Computed values

| Crystal | Space group | Theory | Result |
|---|---|---|---|
| Co₃Cu₅ (102) surface | P4/mmm | r²SCAN | surface energy 2.06 J/m2 |
| LaNbO | P2₁/m | r²SCAN | energy of formation -1.98 eV/atom |